MgYCu2 (Fm-3m), (110) surface, 11.6 Å film by r²SCAN -> work function φ 3.22 eV
Ti6C3N2 (C2/m) by r²SCAN -> density of states N(E) averaged over approximately E_F ± 0.4 eV 0.346 states/eV per atom
CoNiCu2 (P3m1), (11-20) surface, 7.4 Å film by HSE (remark: doubtful) -> work function φ 4.20 eV
orthorhombic cobalt diselenide, (010)-oriented surface, t_film = 8.6 Å by GGA-PBEsol -> specific surface energy 0.61 J m-2